DFT results

According to r²SCAN+rVV10, ilmenite-type MgO3Sn (No. 148) has a formation energy per atom of -2.38 eV atom⁻¹.
At the r²SCAN+rVV10 level, Cu2Ge2Ho (No. 139) shows a formation energy per atom of -0.56 eV atom⁻¹.
According to r2SCAN, BiScTeO6 (P-31c) has a formation energy per atom of -1.98 eV atom⁻¹.
According to r2SCAN, AlFe8 (No. 139) has a formation energy per atom of -0.07 eV atom⁻¹.
According to r2SCAN, GaH4Na (No. 63) has a formation energy per atom of -0.17 eV atom⁻¹.
According to r2SCAN, Sc2InN (P63/mmc) has a formation energy per atom of -1.33 eV atom⁻¹.
According to r²SCAN+rVV10, LaGaTe2 (Pmc21) has a formation energy per atom of -1.23 eV atom⁻¹.
At the r2SCAN level, MnP-type AsMo shows a formation energy per atom of -0.27 eV atom⁻¹.
At the r²SCAN+U level, La2NiO6Zr (No. 14) shows a formation energy per atom of -3.32 eV atom⁻¹.
According to r2SCAN, HfFe6Ge6-type GdGe6Mn6 has a formation energy per atom of -0.27 eV atom⁻¹.
According to r2SCAN, N5OTi6 (No. 12) has a formation energy per atom of -2.08 eV atom⁻¹.
At the PBEsol level, IrNi7 (No. 225) shows a formation energy per atom of 0.02 eV atom⁻¹.
According to HSE06, 2H-LiNbS2 has a formation energy per atom of -1.49 eV atom⁻¹.
At the r²SCAN+rVV10 level, AlAs2K2Li (No. 72) shows a formation energy per atom of -0.80 eV atom⁻¹.
At the r²SCANh level, GeO6Se2 (No. 14) shows a formation energy per atom of -1.12 eV atom⁻¹.
At the r²SCAN+rVV10 level, AgN2P (No. 122) shows a formation energy per atom of -0.23 eV atom⁻¹.
At the r2SCAN level, layered hexagonal MgMoN2 shows a formation energy per atom of -1.08 eV atom⁻¹.
Measurements on HgS (P3221) find a formation enthalpy of -58.2 kJ/mol, or -0.302 eV/atom (298 K, red form). According to r²SCAN+rVV10, cinnabar (HgS) (P3221) has a formation energy per atom of -0.24 eV atom⁻¹.
According to r²SCAN+U, IKNiO6 (No. 149) has a formation energy per atom of -0.87 eV atom⁻¹.
At the HSE06 level, Mg3N4W (No. 31) shows a formation energy per atom of -0.91 eV atom⁻¹.
According to r2SCAN, Fe2Ge2Nd (No. 139) has a formation energy per atom of -0.46 eV atom⁻¹.
At the r2SCAN level, IrLaP (No. 109) shows a formation energy per atom of -1.33 eV atom⁻¹.
According to r²SCAN+U, Mo2O3 (No. 167) has a formation energy per atom of -1.93 eV atom⁻¹.
According to r2SCAN, O2SrZn (No. 62) has a formation energy per atom of -2.33 eV atom⁻¹.